formula; symmetry; method; result
tetragonal S₄SiY₅; I4/m, tetragonal; DFT (r2SCAN); "mass per unit volume 4.53 g/cm^3; E_compound − E_competing phases 0 meV atom⁻¹; cohesive energy Ec 5.76 eV per atom; density of states at the Fermi level 0.34 per eV per atom"
tetragonal Ag₃Y; I4/mmm, tetragonal; DFT (r2SCAN); "mass per unit volume 8.50 g/cm^3; E_compound − E_competing phases 52 meV atom⁻¹; cohesive energy Ec 3.39 eV per atom; density of states at the Fermi level 0.50 per eV per atom"
tetragonal EuIr₂Si₂; I4/mmm, tetragonal; DFT (r2SCAN); "mass per unit volume 11.51 g/cm^3; E_compound − E_competing phases -131 meV atom⁻¹; cohesive energy Ec 6.21 eV per atom; density of states at the Fermi level 0.51 per eV per atom"
TiTc2Sb; Fm-3m; r²SCAN+rVV10; "mass per unit volume 9.79 g/cm^3; E_compound − E_competing phases -70 meV atom⁻¹; cohesive energy Ec 5.68 eV per atom; density of states at the Fermi level 0.50 per eV per atom"
tetragonal Pd₈Se; I4/mmm, tetragonal; r²SCAN+rVV10; "mass per unit volume 11.49 g/cm^3; E_compound − E_competing phases 69 meV atom⁻¹; cohesive energy Ec 4.28 eV per atom; density of states at the Fermi level 1.29 per eV per atom"
trigonal CaF₆Zn₂; P3̄1m, trigonal; DFT (r2SCAN); "mass per unit volume 4.06 g/cm^3; E_compound − E_competing phases 17 meV atom⁻¹; cohesive energy Ec 4.27 eV per atom"
CaTi2SnO6; Pmc21; DFT (r2SCAN); "mass per unit volume 4.87 g/cm^3; E_compound − E_competing phases 72 meV atom⁻¹; cohesive energy Ec 6.11 eV per atom"
C6H2F4; P21/c; vdW-DF2; "mass per unit volume 1.82 g/cm^3; E_compound − E_competing phases 256 meV atom⁻¹"
orthorhombic FeMnNiS₄; Imma, orthorhombic; DFT (r2SCAN); "mass per unit volume 4.16 g/cm^3; E_compound − E_competing phases 7 meV atom⁻¹; cohesive energy Ec 4.17 eV per atom; density of states at the Fermi level 0.31 per eV per atom"
tetragonal BeMgSe₂; I4̄2d, tetragonal; DFT (r2SCAN); "mass per unit volume 3.72 g/cm^3; E_compound − E_competing phases 44 meV atom⁻¹; cohesive energy Ec 3.80 eV per atom"
tetragonal GeMoSi; P4/nmm, tetragonal; DFT (r2SCAN); "mass per unit volume 7.66 g/cm^3; E_compound − E_competing phases 41 meV atom⁻¹; cohesive energy Ec 5.00 eV per atom; density of states at the Fermi level 0.08 per eV per atom"
Ga3S4; Fd-3m; DFT (r2SCAN); "mass per unit volume 4.19 g/cm^3; E_compound − E_competing phases 189 meV atom⁻¹; cohesive energy Ec 3.52 eV per atom; density of states at the Fermi level 0.24 per eV per atom"